| Formula | Symmetry | System | Method | d<sub>min</sub>(Cl-W) [Å] | Distance from Cl to the nearest ideal W lattice site (vacant) [Å] |
|---|---|---|---|---|---|
| W | Pm-3n, #223 | Cl at a vacancy trap site, the lowest of the inequivalent W sites, Cl next to 8 W | r²SCAN | 2.46 | 0.72 |